Computed values

Within r2SCAN, TlIn2GaO5 [P63/mmc] is found to have a K_0 of 142 GPa.
NaCa3MgOs2Si2 [P4/nmm] was studied in r2SCAN+rVV10, where its K_0 equals 32 GPa.
Within r2SCAN, Au6 Cu6 Pd1 Zn3 [#123] is found to have a K_0 of 151 GPa.
Within r2SCAN+rVV10, Al1 O6 Sc1 Y2 [#36] is found to have a K_0 of 156 GPa.
Within r2SCAN+rVV10, copper cadmium tin sulfide [#82] is found to have a K_0 of 75 GPa.
Co1 Li2 N1 [#14] was studied in r2SCAN, where its K_0 equals 65 GPa.
lithium dichromate [#2] was studied in r2SCAN+rVV10, where its K_0 equals 40 GPa.
C1 In1 Ta2 [#166] was studied in r2SCAN, where its K_0 equals 180 GPa.